Ti₂InN MAX phase by SG4 -> theoretical VBM–CBM gap 0.0 eV [measured: band gap = 0 eV (Cr2AlC type, a metal, no gap)]
BiSbSeTe2 in C2/m by HSE12s -> theoretical VBM–CBM gap 0.5 eV
HfTa₃Nb₄ in P4/mmm, #123 by DFT-r2SCAN -> theoretical VBM–CBM gap 0.0 eV
In₂GaAs₂Sb in P3̄m1, #164 by HISS+SOC -> theoretical VBM–CBM gap 0.0 eV